Calculated properties

[EAM (force field)] AgAu2 (Cmcm), under biaxial strain of +1% in the (001) plane, other dimensions fixed: strain energy E_s = 3.063 meV/atom, average in-plane normal stress (+ tensile, − compressive) = 2.834 GPa